With r2SCAN, we obtain for Be13Si3B6C2 (space group I-43m) a formation energy from the elements of -0.09 eV atom⁻¹.

Calculations on CoPd2ZrO6 (space group Cmmm) with r2SCAN+U yield a formation energy from the elements of -1.64 eV atom⁻¹.

Calculations on AlSbO3S (space group Cmcm) with r2SCAN+rVV10 yield a formation energy from the elements of -1.80 eV atom⁻¹.

With r2SCAN+rVV10, we obtain for Pt3P7 (space group P1) a formation energy from the elements of -0.70 eV atom⁻¹.

With r2SCAN, we obtain for YScTiO5 (space group Pbam) a formation energy from the elements of -3.65 eV atom⁻¹.

With r2SCAN, we obtain for YMnGe (space group P4/nmm) a formation energy from the elements of -0.72 eV atom⁻¹.

With r2SCAN+rVV10, we obtain for V3PdSb3 (space group P3) a formation energy from the elements of -0.24 eV atom⁻¹.

Calculations on Sc2V3Sb4 (space group P2_1/m) with r2SCAN+rVV10 yield a formation energy from the elements of -0.62 eV atom⁻¹.

With r2SCAN, we obtain for CuIn2Si2N5 (space group Pbcn) a formation energy from the elements of -0.58 eV atom⁻¹.

With r2SCAN, we obtain for WFe2CoP2 (space group Pmn2_1) a formation energy from the elements of -0.34 eV atom⁻¹.

With r2SCAN+rVV10, we obtain for SrC3 (space group Pnnm) a formation energy from the elements of 0.11 eV atom⁻¹.

Calculations on Ba3Mo2As4 (space group C2/m) with r2SCAN yield a formation energy from the elements of -0.94 eV atom⁻¹.